[PBEsol on HSE06 geometries] theta-aluminum(III) oxide, H-vacancy pair (Hᵢ–V(O)), charge state 0, total spin 1/2, O site with CN = 3 (avg. O–Al 1.79 Å), point group ≈ Cs (remark: this charge is never the stable one): total net spin on aluminum atoms = 0.54 electrons, total net spin on hydrogen atoms = 0.19 electrons, total net spin on oxygen atoms = 0.27 electrons